Compound	Case	Functional	Remark	Result
*SiH3OCH3 → *CH3O + *SiH3 on the Si-terminated (10-12) facet of TaSi2	-	rev-vdW-DF2	not checked against measurements	reaction energy at infinite separation of the adsorbed species -0.39 eV
process Ti(NH2)F3(a) → Ti(HF)(NH)F2(a) at the N/Ti-terminated TiN(100) surface	-	RPBE//rev-vdW-DF2	this method puts whole depositions too far uphill	reaction energy at infinite separation of the adsorbed species 2.39 eV
the reaction CH3CHC(O)CHCHCHCH* → CH3CHC(O)CHCHCHC* + H* on Rh(111)	-	RPBE//rev-vdW-DF2	not checked against measurements	reaction energy at infinite separation of the adsorbed species -0.09 eV
Mo(110), with half a layer of O in threefold hollows (2×1)	reaction Hf(NMe2)4 → HfC6H18N3* + C2H6N* (Hf(NMe2)4 = tetrakis(dimethylamido)hafnium), 1.12 nm² cell	RPBE//r2SCAN+rVV10	not checked against measurements	annealed-surface reaction energy, separated reactants to adsorbed products 0.55 eV
CH3N(CH3)CH2C(CH3)(O)O(a) → CH3N(CH3)CHC(CH3)(O)O(a) + H(a) on the Cu(111) facet	-	optB88-vdW//rev-vdW-DF2	not checked against measurements	reaction energy at infinite separation of the adsorbed species 0.79 eV
the reaction Ru(CH2CHCH2)2(cod)* + O* → Ru(CH2CHCH2)(cod)* + CH2CHCH2O* on Ru(0001)	cod: 1,5-cyclooctadiene	optB88-vdW//rev-vdW-DF2	this method puts whole depositions too far uphill	reaction energy at infinite separation of the adsorbed species -1.10 eV
Co(0001) with a terrace Cl density of 4.8 per nm²	etch step *CoCl2 + *Cl → CoCl3(g) (the Co is an adatom, and takes Cl from the terrace), 0.84 nm² cell	rev-vdW-DF2//r2SCAN+rVV10	not checked against measurements	reaction energy to the adsorbed products, before desorption 0.12 eV
2×1 reconstruction of the clean Si(001) surface	reaction Si2H6(g) → Si2H5* + H* (dissociative adsorption) at facing atoms of two dimer rows (bare Si and bare Si), 2.36 nm² cell	HSE06-D3(BJ)//r2SCAN+rVV10	not checked against measurements; a state with two lone dangling bonds may have a lower, spin-polarized form	reaction energy with the separated reactants as the zero of energy, to the product -2.45 eV
reaction Sc(N(CH3)2)2* → Sc(N(CH3)2)* + N(CH3)2* on Al/Sc-terminated Al3Sc(111)	-	optB88-vdW//rev-vdW-DF2	this method puts whole depositions too far uphill	reaction energy at infinite separation of the adsorbed species 0.67 eV
amorphous Hf2Si2O5N2	reaction Si-O + H2O → Si-OH + H-O of one molecule with one Si-O bond, at one 1.7 Å bond picked as typical, with the attacked Si bonded to 3 O and 1 N, and the leaving O to 2 Si and 1 Hf at angles of 121° and 127° to the bond	r2SCAN on r2SCAN+rVV10 geometries	the same calculation in r2SCAN+rVV10 missed its lab check on reaction energies; a learned potential made the glass; other bonds change too; the search is unsure in glasses with a metal	product-state energy with the free molecule plus empty glass as the zero of energy (negative = more stable) 0.83 eV
the reaction Ir(cyclo[CCHCHCHCH])(CH2CHCHCH2)* → Ir(CH2CHCHCH2)* + cyclo[CCHCHCHCH]* on Ir(211)	-	rev-vdW-DF2	this method puts whole depositions too far uphill	reaction energy at infinite separation of the adsorbed species 0.13 eV
SiO2 in the amorphous state	reaction Si-O + H2S → Si-SH + H-O of one molecule with one Si-O bond, at one 1.64 Å bond picked for a low transition state, with the attacked Si bonded to 4 O, and the leaving O to 2 Si at an angle of 128° to the bond	PBE0-D3(BJ) on r2SCAN+rVV10 geometries	the same calculation in r2SCAN+rVV10 missed its lab check on reaction energies; a learned potential made the glass	product-state energy with the free molecule plus empty glass as the zero of energy (negative = more stable) 0.11 eV
Al–ligand bond scission in Al(N(CH3)2)F* yielding AlF* and N(CH3)2* on the Al/Ir-terminated (110) surface of IrAl	-	RPBE//rev-vdW-DF2	this method puts whole depositions too far uphill	reaction energy at infinite separation of the adsorbed species 0.60 eV
β-Si3N4(0001) with 6.0 NH2 and 6.0 NH per nm²	etch step (*N)2SnF2 + HCl(g) → (*N)SnClF2 + *NH (HCl breaking the Sn-N back bond; once the site has reacted with 1 HF; Sn in place of the reacting Si atom; the site also has a dative bond to *NH2), 1.50 nm² cell	HSE06-D3(BJ)//r2SCAN+rVV10 with a ωB97M-V cluster correction	not checked against measurements	product energy minus the sum of the isolated reactant energies -0.10 eV
hydroxylated wurtzite ZnO(0001), OH_br density = 5.6 nm⁻² (br = bridging)	reaction O-H* + ZnEt2 → O-ZnEt* + C2H6 (first ligand exchange), 1.08 nm² cell	r2SCAN+rVV10	not checked against measurements; other bonds change too; the polar slab has an unscreened field	E(separated products) − E(separated reactants) -1.47 eV; energy required to desorb the gaseous product 0.44 eV
HCO(a) → CO(a) + H(a) on the W(110) facet	-	rev-vdW-DF2	not checked against measurements	reaction energy at infinite separation of the adsorbed species -0.02 eV
amorphous InGaZnO4 with an OH coverage of 6.9 nm⁻²	etch step *In + *OH + HF(g) + NH3(g) → *In-F + H2O(g) + NH3(g) (HF turning OH into H2O, with NH3 as the proton's relay, with its F going to In), 1.16 nm² cell	rev-vdW-DF2//r2SCAN+rVV10	not checked against measurements; one patch of a glass that a learned potential made; other bonds change too; the surface is metastable, as it has a lower form	energy of reaction between the separated reactants and the separated products -0.18 eV
amorphous Ta2O5 with 4.7 OH/nm²	reaction [C4H12NSi]* + Ru(tmm)(CO)3 → [C4H12NSi]Ru(tmm)(CO)2* + CO (Ru(tmm)(CO)3 = tricarbonyl(trimethylenemethane)ruthenium) at a full inhibitor layer of bis(dimethylamino)dimethylsilane (bound by SiMe2(NMe2)2 + H* → SiC4H12N* + C2H7N; 3.1 per nm²), less one molecule per cell,, 1.27 nm² cell	optB88-vdW//r2SCAN+rVV10	not checked against measurements; one patch of a glass that a learned potential made; the slab has a lower form	energy of the adsorbed products relative to the separated reactants 0.64 eV; E(separated products) − E(separated reactants) 0.65 eV
amorphous Al2O3 with 7.2 OH/nm²	reaction [CH3O3S]* + MoCl5 → Cl* + [CH3O3S]MoCl4 at a full inhibitor layer of methanesulfonic acid (bound by MeSO3H + OH* → CH3SO3* + H2O; 3.6 per nm²), less one molecule per cell,, 1.11 nm² cell	rev-vdW-DF2//r2SCAN+rVV10	not checked against measurements; in the adsorbed product the ligand only bridges to the surface; one patch of a glass that a learned potential made; the slab has a lower form	energy of the adsorbed products relative to the separated reactants -0.33 eV
splitting of surface-bound Si2H6 into adsorbed SiH3SiH2 and one hydrogen adatom on the silicon-terminated (112) face of tetragonal MoSi2 precovered with 12.1 oxygen atoms per square nanometer	1.24 nm² cell	RPBE//rev-vdW-DF2	not checked against measurements; the surface itself rearranges; the layer has a lower arrangement that the search missed; may include a further rebuilding of the surface	reaction energy at infinite separation of the adsorbed species -0.04 eV
reaction 2 NH* → NH2* + N* on N-terminated ε-TaN(10-11)	-	r2SCAN+rVV10//rev-vdW-DF2	not checked against measurements	reaction energy at infinite separation of the adsorbed species 0.63 eV
amorphous HfO2 with 6.7 OH/nm²	reaction O-H* + Hf(NMe2)4 → O-Hf(NMe2)3* + HNMe2 (Hf(NMe2)4 = tetrakis(dimethylamido)hafnium) at a full inhibitor layer of (diethylamino)trimethylsilane (bound by SiMe3(NEt2) + H* → SiC3H9* + C4H11N; 2.5 per nm²), 1.19 nm² cell	optB88-vdW//r2SCAN+rVV10	not checked against measurements; a surface atom is drawn up, over an unknown barrier; one patch of a glass that a learned potential made	energy of the adsorbed products relative to the separated reactants -0.86 eV; E(separated products) − E(separated reactants) -0.39 eV
Al(C2H5)3I_ad → Al(C2H5)3_ad + I_ad on Al-terminated γ-TiAl (110)	-	rev-vdW-DF2	this method puts whole depositions too far uphill	reaction energy at infinite separation of the adsorbed species -0.20 eV
bare AlN(10-10)	etch step F2(g) → F (on 1 Al) + F (on 1 N) (F2 breaking its F-F bond), 0.93 nm² cell	HSE06-D3(BJ)//r2SCAN+rVV10	not checked against measurements	product energy minus the sum of the isolated reactant energies -6.10 eV
dissociation of adsorbed SiHI into adsorbed SiI and an adsorbed H atom on Si-terminated MnP-type RhSi(011) (axes b < a < c)	-	r2SCAN+rVV10//rev-vdW-DF2	not checked against measurements	reaction energy at infinite separation of the adsorbed species 0.16 eV
Si22C22O33H66 model of organosilicate glass (SiCOH) with a methyl-to-silicon ratio of 1	reaction Si-O + HF → Si-F + H-O of one molecule with one Si-O bond, at one 1.64 Å bond picked for a low transition state, with the attacked Si bonded to 2 O and 2 C, and the leaving O to 2 Si at an angle of 137° to the bond	r2SCAN on r2SCAN+rVV10 geometries	the same calculation in r2SCAN+rVV10 missed its lab check on reaction energies; the glass is a bond-switching model	product-state energy with the free molecule plus empty glass as the zero of energy (negative = more stable) -0.17 eV
amorphous Si52N56H16 (a model of Si-rich SiN:H at 13 at.% H concentration)	reaction Si-Si + HF → Si-F + H-Si of one molecule with one Si-Si bond, at one 2.41 Å bond picked as typical, with the attacked Si bonded to 1 H, 2 N and 1 Si, and the leaving Si to 3 N and 1 Si at angles of 107°, 110° and 111° to the bond	r2SCAN+rVV10	this method missed its lab check on reaction energies; the glass is a bond-switching model	product-state energy with the free molecule plus empty glass as the zero of energy (negative = more stable) -1.01 eV